InLu3Se6 [Pm, monoclinic] / r2SCAN+rVV10 / formation energy -1.69 eV per atom
ClDyS [P21/c, monoclinic] / DFT-PBE / formation energy -2.21 eV per atom
CrNa2Te2 [C2/m, monoclinic] / r2SCAN+rVV10 / formation energy -0.73 eV per atom
CrVO4-type AlO4P / PBE0 / formation energy -2.70 eV per atom; vs observed: AlO4P (hexagonal, P3121): formation enthalpy -1734 kJ/mol (298.15 K)
C3Cl4Se2 [P21/m, monoclinic] / r2SCAN+D4 / formation energy -0.02 eV per atom
AlKTe2 [P212121, orthorhombic] / HSEsol / formation energy -0.89 eV per atom
Li4BeAs2 [R3m] / DFT-r2SCAN / formation energy -0.64 eV per atom
AuSi2P3 [Cc] / DFT-r2SCAN / formation energy -0.18 eV per atom
Ag2Cu2O8PbPd2 [Fmmm, orthorhombic] / DFT-r2SCAN / formation energy -0.61 eV per atom
Eu2RhSi3 [C2221, orthorhombic] / DFT-r2SCAN / formation energy -0.73 eV per atom
GaO6RuSr2 [P4/mmm, tetragonal] / DFT-r2SCAN / formation energy -2.27 eV per atom
KSe2Zr [R-3m, rhombohedral] / r2SCAN+rVV10 / formation energy -1.58 eV per atom
AlLa3 [P4/mmm, tetragonal] / DFT-PBE / formation energy -0.16 eV per atom
KOH·2H2O [Imma, orthorhombic] / r2SCAN+rVV10 / formation energy -1.26 eV per atom; vs observed: KOH(H2O)2 (phase not stated): formation enthalpy -251.2 kcal/mol (298.15 K)
F6NaP [Fm-3m, cubic] / PBE0 / formation energy -2.90 eV per atom
F6LuPbRb [Cmc21, orthorhombic] / DFT-PBE / formation energy -3.16 eV per atom